Calculated properties

Within r2SCAN meta-GGA, Fe6GaAl5 (Cmmm) (transition: Néel) is found to have a magnetic disordering energy of 209 meV per spin, a proportion of spin magnitude preserved under magnetic disorder of 97 % and a pressure change ΔP induced by magnetic disorder of 0.8 GPa.